Simulation summary

The (001) surface of NbMo2 in I4/mmm (19.1 Å film) was studied in r2SCAN+SOC, where its work function equals 3.79 eV.
A hafnium atom occupying a tantalum lattice site (HfTa) in ScTaRuIr intermetallic in F-43m, #216 (1 of 8 replaced) was studied in rMS-RPBEl, where its density of states within about 0.4 eV of the Fermi level equals 0.797 states/eV per atom.